Computed values

Within MACE-MPA-0 (machine-learned potential), NbMoCo6 (P4/mmm) is found to have an elastic stiffness c44 of 130.5 GPa, a Hill-averaged Poisson ratio of 0.290, an aggregate compressional wave velocity V_P of 6.028 km/s, a S-wave velocity of the polycrystalline material of 3.279 km/s and a Debye temperature (elastic) of 475.0 K.
Within MACE-MPA-0 (machine-learned potential), Al4PN2Sb (P-4m2) is found to have an elastic stiffness c44 of 54.53 GPa, a Hill-averaged Poisson ratio of 0.337, an aggregate compressional wave velocity V_P of 6.845 km/s, a S-wave velocity of the polycrystalline material of 3.392 km/s and a Debye temperature (elastic) of 447.1 K.
Within PET-OMat-S (machine-learned potential), Zn2GeSiN4 (I-4) is found to have an elastic stiffness c44 of 149.2 GPa, a Hill-averaged Poisson ratio of 0.246, an aggregate compressional wave velocity V_P of 7.672 km/s, a S-wave velocity of the polycrystalline material of 4.451 km/s and a Debye temperature (elastic) of 659.1 K.
Within EAM (force field), MoAl2Cu (P4/mmm) (remark: doubtful: it relaxed to a cell whose proportions differ from the given one's by over 8%) is found to have an elastic stiffness c44 of 47.52 GPa, a Hill-averaged Poisson ratio of 0.364, an aggregate compressional wave velocity V_P of 5.196 km/s, a S-wave velocity of the polycrystalline material of 2.405 km/s and a Debye temperature (elastic) of 319.8 K.
Within PET-OMAD-S (machine-learned potential), HgAsP (P3m1) is found to have an elastic stiffness c44 of 9.25 GPa and a Hill-averaged Poisson ratio of 0.224.
Ag2InGaTe4 (I-42m) was studied in PET-OMat-S (machine-learned potential), where its elastic stiffness c44 equals 20.09 GPa, its Hill-averaged Poisson ratio equals 0.331, its aggregate compressional wave velocity V_P equals 3.159 km/s, its S-wave velocity of the polycrystalline material equals 1.586 km/s and its Debye temperature (elastic) equals 164.5 K.
Ga2AlAsSb2 (P3m1) was studied in PET-OMat-S (machine-learned potential), where its elastic stiffness c44 equals 26.49 GPa, its Hill-averaged Poisson ratio equals 0.248, its Vickers hardness (empirical model) equals 4.487 GPa, its aggregate compressional wave velocity V_P equals 4.310 km/s, its S-wave velocity of the polycrystalline material equals 2.494 km/s and its Debye temperature (elastic) equals 271.1 K.
TiTaWCu (F-43m) was studied in GGA-PBEsol, where its elastic stiffness c44 equals 88.41 GPa, its direction-averaged Drude plasma frequency equals 4.698 eV, its direction-averaged resistivity scaling figure of merit (ρ_0λ) equals 8.611 10⁻¹⁶ Ω m², its Hill-averaged Poisson ratio equals 0.352, its aggregate compressional wave velocity V_P equals 4.718 km/s and its S-wave velocity of the polycrystalline material equals 2.252 km/s.
TaRu2Si (P4/mmm) was studied in PET-OMAD-S (machine-learned potential), where its elastic stiffness c44 equals 101.6 GPa, its Hill-averaged Poisson ratio equals 0.320, its aggregate compressional wave velocity V_P equals 5.707 km/s, its S-wave velocity of the polycrystalline material equals 2.939 km/s and its Debye temperature (elastic) equals 408.2 K.
Within SevenNet-0 (machine-learned potential), Zr4B2SbS (P-6m2) is found to have an elastic stiffness c44 of 57.37 GPa, a Hill-averaged Poisson ratio of 0.335, an aggregate compressional wave velocity V_P of 5.425 km/s, a S-wave velocity of the polycrystalline material of 2.701 km/s and a Debye temperature (elastic) of 346.6 K.
Within PET-OMAD-S (machine-learned potential), Cd3BeSeTe3 (R3m) is found to have an elastic stiffness c44 of 14.33 GPa, a Hill-averaged Poisson ratio of 0.340, an aggregate compressional wave velocity V_P of 3.445 km/s, a S-wave velocity of the polycrystalline material of 1.695 km/s and a Debye temperature (elastic) of 183.3 K.
Within MACE-MPA-0 (machine-learned potential), Ba2AgCu (R3m) is found to have an elastic stiffness c44 of 3.65 GPa, a Hill-averaged Poisson ratio of 0.275, an aggregate compressional wave velocity V_P of 2.134 km/s, a S-wave velocity of the polycrystalline material of 1.190 km/s and a Debye temperature (elastic) of 114.7 K.